Crystal, System, Functional, Remark, BDE at 0 K [eV]
gas-phase dissociation Pt(allyl)2 → Pt(allyl) + allyl, -, ωB97M-V//ωB97X-D3(BJ), not checked against measurements, 4.07
gas-phase dissociation ReO3Me → ReO3 + CH3, -, CCSD(T)//ωB97X-D3(BJ), not checked against measurements, 3.43
the gas-phase dissociation GaH3(OH2) → GaH2(OH2) + H, -, B2GP-PLYP-D3(BJ)//ωB97X-D3(BJ), not checked against measurements, 3.45
gas-phase dissociation MgMe(NH2) → MgMe + NH2, -, PBE0-D3(BJ)//ωB97X-D3(BJ), not checked against measurements, 3.39
reaction Si(GeH3)Cl3(g) → SiCl3(g) + GeH3(g), -, B2GP-PLYP-D3(BJ)//ωB97X-D3(BJ), not checked against measurements, 3.19
gas-phase dissociation SiMe3(OH) → SiMe2(OH) + CH3, -, PBE0-D3(BJ)//ωB97X-D3(BJ), not checked against measurements, 3.82
gas-phase dissociation SbH(NHMe)2 → SbH(NHMe) + NHMe, -, r2SCAN-D4//ωB97X-D3(BJ), not checked against measurements, 2.19
reaction BrF3(g) → BrF2(g) + F(g), -, PBE0-D3(BJ)//ωB97X-D3(BJ), not checked against measurements, 2.25
reaction TiH2F(g) → TiH2(g) + F(g), -, ωB97M-V//ωB97X-D3(BJ), not checked against measurements; an electronic state is unsure, 6.25
reaction PdO2(g) → PdO(g) + O(g), -, PBE0-D3(BJ)//ωB97X-D3(BJ), not checked against measurements; a ground state's spin is unsure, 2.62
reaction TiCl4(NH3)(g) → TiCl4(g) + NH3(g), -, r2SCAN-D4//ωB97X-D3(BJ), not checked against measurements, 0.65
gas-phase dissociation MoCl5(NHMe2) → MoCl5 + HNMe2, -, PBE0-D3(BJ)//ωB97X-D3(BJ), not checked against measurements, 1.15
reaction MoOS(g) → MoO(g) + S(g), -, B2GP-PLYP-D3(BJ)//ωB97X-D3(BJ), not checked against measurements, 5.00
gas-phase dissociation 4-ClC6H4NH2 → C6H4Cl (SMILES Clc1cc[c]cc1) + NH2, parent molecule: 4-chloroaniline, r2SCAN-D4//ωB97X-D3(BJ), not checked against measurements, 4.20
the gas-phase dissociation CoCl2(PH3) → CoCl(PH3) + Cl, -, CCSD(T)//ωB97X-D3(BJ), not checked against measurements, 3.44
gas-phase dissociation GaH(OiPr) → Ga(OiPr) + H, -, ωB97M-V//ωB97X-D3(BJ), not checked against measurements, 0.99
reaction SbClBr2(g) → SbBr2(g) + Cl(g), -, B2GP-PLYP-D3(BJ)//ωB97X-D3(BJ), not checked against measurements, 3.25
the gas-phase dissociation AsO2Br → AsOBr + O, -, CCSD(T)//ωB97X-D3(BJ), not checked against measurements, 2.95
reaction MoO3(g) → MoO2(g) + O(g), -, ωB97M-V//ωB97X-D3(BJ), not checked against measurements, 5.70
the gas-phase dissociation BEtCl → BCl + C2H5, -, ωB97M-V//ωB97X-D3(BJ), not checked against measurements, 2.53
the gas-phase dissociation AlH2I → AlHI + H, -, CCSD(T)//ωB97X-D3(BJ), not checked against measurements, 3.50
gas-phase dissociation AlH2(OMe) → AlH(OMe) + H, -, B2GP-PLYP-D3(BJ)//ωB97X-D3(BJ), not checked against measurements, 3.51
the gas-phase dissociation NiH(dmap) → NiH + dmap, dmap: 1-dimethylamino-2-propoxo, r2SCAN-D4//ωB97X-D3(BJ), not checked against measurements, 3.75
the gas-phase dissociation PtCl4 → PtCl3 + Cl, -, CCSD(T)//ωB97X-D3(BJ), not checked against measurements, 1.70
gas-phase dissociation GaMe2(OtBu) → GaMe(OtBu) + CH3, -, r2SCAN-D4//ωB97X-D3(BJ), not checked against measurements, 2.87
gas-phase dissociation TaCl4(OiPr) → TaCl4 + OiPr, -, r2SCAN-D4//ωB97X-D3(BJ), not checked against measurements, 4.17
reaction CCl2Br(g) → CCl2(g) + Br(g), -, B2GP-PLYP-D3(BJ)//ωB97X-D3(BJ), not checked against measurements, 2.27
the gas-phase dissociation SiHFBrI → SiHBrI + F, -, PBE0-D3(BJ)//ωB97X-D3(BJ), not checked against measurements, 6.13
gas-phase dissociation acnac → CH3CCHC(O)CH3 + NMe, parent molecule: the neutral radical of the 4-methylamino-3-penten-2-onato ligand, CCSD(T)//ωB97X-D3(BJ), not checked against measurements, 4.04
reaction SiH2(AsH3)(g) → SiH2(g) + AsH3(g), -, CCSD(T)//ωB97X-D3(BJ), not checked against measurements, 0.73
reaction IrCl(CO)3(g) → Ir(CO)3(g) + Cl(g), -, r2SCAN-D4//ωB97X-D3(BJ), not checked against measurements, 3.91
gas-phase dissociation BMe2(AsH3) → BMe(AsH3) + CH3, -, r2SCAN-D4//ωB97X-D3(BJ), not checked against measurements; a ground state's spin is unsure; the neutral has a lower form, 3.80